{"compound": "zinc blende GaAs", "space_group": "#216", "system": "V_{As}–Ga_{As}, charge +2, spin 1/2, about Cs symmetry, nucleus: As with 4 Ga at 2.39 to 2.47 Å, 3.98 Å from the atom with the most spin, mean of 2 alike", "method": "DD-PBE0 on HSE06 geometries", "remark": "probably depends on the cell's size; the isotropic part lacks core polarization", "isotropic ⁷⁵As hyperfine coupling a [MHz]": 5.78, "axial ⁷⁵As hyperfine coupling b (A∥ = a + 2b) [MHz]": 5.87}